Computed values

* Si: silicon with 1 O and 2 H added, and 1 Si removed, structure ce154e: PBEsol energy from the start 0.13 eV